DFT results

r²SCAN run on NbW3Se4Te4 (P3m1), neutral W-on-Se antisite (site 2 of 4), 36-atom cell, from the pure elements (remark: doubtful: it includes the strain energy of another functional's geometry) finished: E_form = 5.3 eV
vdW-DF-cx run on monoclinic TaNb₄Si₃ (C2/c) finished: density of electronic states g(E) within roughly 0.4 eV on either side of the Fermi level = 0.557 states/eV per atom
r²SCAN run on Na2LaSbTe4 (P2/m) finished: lattice parameter a = 7.884 Å, length of lattice vector b = 4.533 Å, unit cell dimension c = 7.932 Å, density = 5.069 g/cc, nearest-neighbor distance averaged over all atoms = 3.167 Å, angle β between the conventional lattice vectors a and c = 109.2 °
MS-B86bl run on monoclinic Ti₂Te₃ (C2/m), (100) face, 12.0-Å-thick slab finished: density of electronic states g(E) within roughly 0.2 eV on either side of the Fermi level = 0.625 states/eV per atom
r2SCAN+rVV10 run on tetragonal Mg₂AuSn (P4/mmm), (110) face, 9.2-Å-thick slab finished: work function φ = 3.8 eV
r2SCAN+SOC run on tetragonal YPtAg₂ (I4/mmm), silver-site indium, 1 out of 18 (remark: doubtful: it includes the strain energy of another functional's geometry) finished: substitution energy = 0.0 eV
BEEF-vdW run on LaCuGa (P-62m), (10-10) surface, 6.1 Å film (remark: doubtful: it includes the strain energy of another functional's geometry) finished: surface energy γ = 1.0 J m-2
HISS+SOC run on trigonal Ga₃AlPSb₃ (P3m1), (112̄0) face, 6.3-Å-thick slab (remark: doubtful: this k-mesh is coarse for a metal) finished: IP = 5.6 eV
HSE run on orthorhombic Sr₃SeTe₂ (Immm), (001) face, 20.6-Å-thick slab finished: electron affinity = 2.6 eV
GGA-PBEsol run on SrMg2Ir2 (I4/mmm), (100) surface, 8.7 Å film finished: work function φ = 3.7 eV
vdW-DF2 run on trigonal ZnHfN₂ (P3m1), (112̄0) face, 6.5-Å-thick slab finished: electron affinity = 2.3 eV
SevenNet-0 (machine-learned potential) run on orthorhombic HfSc₂PdCu₂Zn₃ (Amm2) finished: arithmetic mean of the Voigt and Reuss shear moduli = 21.34 GPa, polycrystalline Young's modulus (Hill) = 59.91 GPa, highest Gamma-point phonon wavenumber of the calculated cell = 182.0 1/cm, mixing energy relative to Hf₃PdCu₂Zn₃ and Sc₃PdCu₂Zn₃ in the P6̄2m structure = -2.591 meV/atom, Hill-averaged Poisson ratio = 0.404, longitudinal sound speed in the polycrystalline material = 4.137 km s⁻¹
WC run on hexagonal BaNi₃Zn₂ (P6/mmm) finished: formation energy per atom = -0.1 eV atom⁻¹
GGA-PBEsol run on monoclinic Ti₂GeO₆ (C2/c) (remark: without LO-TO splitting) finished: ω_max(Γ) = 987 1/cm
r²SCAN run on tetragonal Ir₃Co₅ (I4̄m2) finished: net spin moment = 1.5 μ_B/atom
SOGGA run on YRhZn3Cd (R3m) finished: volume per atom = 16 A^3/atom
HISS+SOC run on hexagonal Ca₃PtAl₃Sn₂ (P6̄2m), (101̄0) face, 6.3-Å-thick slab finished: work function φ = 3.7 eV
MGGAC run on tetragonal BaLaTi₂O₅ (P4/mmm), barium-site hafnium, 1 out of 4 finished: density of electronic states g(E) within roughly 0.4 eV on either side of the Fermi level = 0.480 states/eV per atom
HSE run on trigonal Ba₃MnGe₂O₈ (P3̄m1), neutral oxygen monovacancy (2-fold site), simulation box of 28 atoms finished: theoretical widest DOS gap near the Fermi level EF = 3.468 eV, theoretical HOMO-LUMO gap = 3.468 eV, total spin magnetic moment of the cell = 10 μB, largest on-site spin moment = 4.580 μB
r²SCAN run on TiAg4 (I4/m) finished: volume per atom = 17 A^3/atom
r²SCAN run on geikielite (MgTiO3) (R-3), (10-11) surface, 4.2 Å film finished: electron affinity = 1.8 eV
GGA-PBEsol run on Sn3Ge6Si14P (P1), far pair (remark: doubtful) finished: pair interaction energy (negative = attractive) = 0.645 eV
SCAN run on beta-Mn-type Mo₃Al₂C, aluminum-site thallium, 1 out of 8 (remark: doubtful: it includes the strain energy of another functional's geometry) finished: substitution energy = 1.9 eV
PET-MAD-S 1.6 (machine-learned potential) run on Sn2S2SeTe (Pm), sheet, 1 layer (remark: doubtful: it includes the strain energy of another functional's geometry) finished: formation energy per atom = -0.3 eV atom⁻¹